Calculated properties

## tetragonal Cu2 La1 Sb1 Sn1 in P4/nmm, No. 129, Mössbauer signal from 121Sb nuclei
DFT (r2SCAN) results
isomer shift against InSb (Sb): 2.15 mm/s
quadrupole coupling (Sb): -1.74 mm/s
field gradient Vzz (Sb): 3.96 ×10²¹ V/m²
field gradient's asymmetry (Sb): 0.00

## NiIrZnSn in F-43m
DFT (r2SCAN) results
plasma frequency: 6.38 eV
rms Fermi velocity: 6.30 ×10⁵ m/s
resistivity times mean free path: 8.44 ×10⁻¹⁶ Ω m²
spin polarisation of current: 10 %

## C18H22N2O4 in P-1
hybrid DFT (HSE06) results
theoretical band gap: 5.27 eV

## orthorhombic Co5 Pt1 Ti6 in Immm, No. 71
DFT (r2SCAN) results
site moments (Pt): 0.14 μB

## hexagonal Ag1 Sn1 Zr1 in P6_3mc, No. 186
DFT (r2SCAN) results
reflectance (450 nm): 47 %
reflectance (550 nm): 48 %
reflectance (633 nm): 48 %
reflectance (650 nm): 48 %

## trigonal Ac1 Ce1 S6 U1 in P-31c, No. 163
r2SCAN+rVV10 results
formation energy: -1.90 eV/atom

## tetragonal Cr1 Pd9 Ti2 in P4/mmm, No. 123
DFT (r2SCAN) results
mean Bader charge (Ti): 1.59 e
mean Bader charge (Cr): 0.97 e
mean Bader charge (Pd): -0.46 e

## tetragonal Co2 Fe1 Zn1 in P4/mmm, No. 123
DFT (r2SCAN) results
resistivity times mean free path along worst axis: 13.7 ×10⁻¹⁶ Ω m²
spin polarisation of current: 79 %

## tetragonal Ga2 La1 Mg1 Zn1 in I-4m2, No. 119
DFT (r2SCAN) results
colour CIELAB (L*): 78
colour CIELAB (a*): 2
colour CIELAB (b*): -1
colour CIELAB (C*): 2

## cubic Ag1 Al1 Mg1 Sc1 in F-43m, No. 216
DFT (r2SCAN) results
colour CIELAB (L*): 74
colour CIELAB (a*): 4
colour CIELAB (b*): 7
colour CIELAB (C*): 8

## tetragonal Ag1 Li2 Se4 V1 in I-4, No. 82
DFT (r2SCAN) results
nearest neighbours (V–Se): 2.28 Å
nearest neighbours (Li–Se): 2.55 Å
nearest neighbours (Ag–Se): 2.63 Å

## NbMoRu in P4/nmm
DFT (r2SCAN) results
volume: 15.9 Å³/atom

## monoclinic Fe2 Pd8 Sn1 in C2/m, No. 12
DFT (r2SCAN) results
sizes of spin moments (with spin-orbit coupling, Fe): 3.50 μB
net spin moment (with spin-orbit coupling): 8.24 μB per formula unit

## monoclinic Ag1 Cr1 Hf1 S4 in P2, No. 3
DFT (r2SCAN) results
band centre from the valence band top (filled shells, S 3p): -2.98 eV

## orthorhombic Bi1 S3 Ti1 in Pnma, No. 62
r2SCAN+rVV10 results
shear modulus: 28.4 GPa
Young's modulus: 70.3 GPa
Poisson ratio: 0.24
density: 5.49 g/cm³
hydrostatic bulk modulus: 44.2 GPa
universal anisotropy index: 0.65

## cubic F6 Mg1 Si1 in Fm-3m, No. 225
DFT (r2SCAN) results
field gradient Vzz (Mg): 0.00 ×10²¹ V/m²
field gradient Vzz (Si): 0.00 ×10²¹ V/m²
field gradient Vzz (F): 14.6 ×10²¹ V/m²
field gradient's asymmetry (F): 0.00